Simulation summary

Compound & Space group & System & Theory & Remark & Result \\
\hline
wurtzite AlP & - & (0001)-plane biaxial strain: -2.25% & LDA & doubtful & CBM effective mass 0.33 m₀ \\
CH4N2Se & Pnma & on the lattice of CH4N2S & HSE06+D3 & doubtful & orientationally averaged effective hole mass (harmonic average) 1.009 m₀ \\
V2Cr3 & I4/mmm & (001)-plane biaxial strain: -3% & LDA & - & electronic density of states near the Fermi level (within about 0.2 eV) 0.635 states/eV per atom \\
NiNb2O6 & Cmmm & - & PBEsol & not the ground state & net magnetization 0.22 μB per atom \\
InCr4NiSe8 & F-43m & under uniaxial strain of +1.5% in the [001] direction & HSE06 & doubtful: the run may have ended in a false, metastable or unconverged electronic or spin state & calculated band gap 0.00 eV \\
Mn6SSeTe4 & P3m1 & - & PBEsol & - & electronic density of states near the Fermi level (within about 0.4 eV) 0.753 states/eV per atom; spin polarisation of the electronic states near the Fermi level -70.67 %; highest spin magnetic moment among all atomic sites 4.344 Bohr magnetons \\
Ni8AuInSn2 & P3m1 & external pressure of 8 GPa & vdW-DF2 & - & mean atomic volume 14.4 Å^3/atom \\
SrPdCu4 & P-6m2 & (0001)-plane biaxial strain: -1.5% & N12 & - & mean atomic volume 15.9 Å^3/atom \\
FePtNi2 & P4/mmm & - & PET-OMat-S (machine-learned potential) & - & formation enthalpy -0.17 eV/atom \\
MgAgInTe3 & Cm & - & HSE06 & - & calculated minimum direct band gap 1.216 eV \\
Zr5Ti3Co2Ag6 & I4mm & at 2.5 GPa & PBEsol & - & cell length a 4.094 Å; unit-cell parameter c 32.11 Å; density ρ 8.422 g cm⁻³; nearest-neighbor distance averaged over all atoms 2.782 Å; distance from cobalt to the closest atom in its first coordination shell 2.562 Å; largest Co–ligand distance in the first coordination shell 2.895 Å \\
Ga4Al3NP6 & R3m & - & MACE-MPA-0 (machine-learned potential) & - & Hill shear modulus 39.82 GPa; Hill-averaged Young's modulus 104.1 GPa; elastic stiffness coefficient c11 143.5 GPa; elastic stiffness coefficient c12 65.80 GPa; elastic stiffness coefficient c13 55.13 GPa; elastic stiffness coefficient c33 170.6 GPa \\
Ru6CuRhAl16 & C2/m & (001)-plane biaxial strain: +1% & PBEsol & - & mean atomic volume 14.0 Å^3/atom \\
stibivanite (Sb2VO5) & C2/c & magnetic moments reversed on every other (001) plane & HSE06 & - & calculated minimum direct band gap 3.612 eV; highest spin magnetic moment among all atomic sites 1.029 Bohr magnetons \\
PbZn6Te7 & R3m & - & PBEsol & - & formation enthalpy -0.33 eV/atom \\
Ta2Ir5Co & Amm2 & (001)-plane biaxial strain: +1% & rSCAN & - & electronic density of states near the Fermi level (within about 0.2 eV) 0.450 states/eV per atom \\
B6Sb & R-3m & - & r²SCAN & - & orientationally averaged effective hole mass (harmonic average) 0.496 m₀ \\
KBiZr2O6 & R3 & - & r²SCAN & - & incompressibility 101 GPa \\
AgCu2GaS4 & Pmn2_1 & under uniaxial strain of -3% in the [001] direction & TPSS & - & electronic density of states near the Fermi level (within about 0.4 eV) 0.688 states/eV per atom \\
SrLa2TiO6 & R-3 & in the SrLa2SnO6 lattice & HSE06 & - & elastic stiffness coefficient c33 158.5 GPa; elastic stiffness coefficient c44 37.97 GPa; Poisson's ratio νH in the Hill approximation 0.234; polycrystalline longitudinal sound velocity 5.177 km/s; polycrystalline shear wave velocity 3.049 km/s; Debye temperature ΘD from the average sound velocity 401.9 K \\
ZrVS3Se & Pm & - & HSE06 & - & net magnetization 0.17 μB per atom \\
CuTi2Sb3 & P-4m2 & - & r²SCAN & - & electronic density of states near the Fermi level (within about 0.2 eV) 0.698 states/eV per atom \\
Rb2LaYO4 & P2/m & - & SevenNet-0+D3(BJ) (machine-learned potential) & - & lowest ω_opt(Γ) (< 0 if imaginary) 65.77 cm-1 \\
Cs3SO4H & P-43m & - & SevenNet-l3i5 (machine-learned potential) & - & formation enthalpy -1.45 eV/atom \\
Au2Ga2Se3S & Fmm2 & - & r²SCAN & - & orientationally averaged effective hole mass (harmonic average) 0.570 m₀ \\
Te2O2SeS & Pm & (001)-plane biaxial strain: +2% & rev-vdW-DF2 & doubtful: it relaxed to a cell whose proportions differ from the given one's by over 8% & absorption edge at α = 10 μm⁻¹ 1.743 eV; power reflection coefficient at 589 nm 46.22 %; n(589 nm) 4.868; Im(ñ) at 589 nm 1.333; n(193 nm) 1.022; Im(ñ) at 193 nm 1.373 \\
HfZr4Hg & P4/mmm & - & PET-OMat-S (machine-learned potential) & - & formation enthalpy -0.05 eV/atom \\
BaSrGe4O6 & Amm2 & - & HSE06 & - & density ρ 4.862 g cm⁻³; nearest-neighbor distance averaged over all atoms 2.001 Å; cell length a 7.741 Å; lattice constant b 6.037 Å; unit-cell parameter c 8.938 Å; ⟨d⟩ from the Ge site to its 3 NNs 1.887 Å \\
HfZr2Mg3 & I4/mmm & - & r²SCAN & - & formation enthalpy 0.12 eV/atom \\
NbF4 & I4/mmm & - & HISS & - & calculated band gap 0.00 eV \\
SbSe2 & C2/m & (001) plane strained biaxially by +2%, remaining dimensions unchanged & rVV10 & - & orientationally averaged effective hole mass (harmonic average) 0.202 m₀; strain energy per atom 6.569 meV per atom; mean in-plane stress (negative in compression) 1.811 GPa \\
AgCO3 & R-3c & +3% biaxial strain in the (0001) plane & SCAN & - & calculated band gap 0.00 eV \\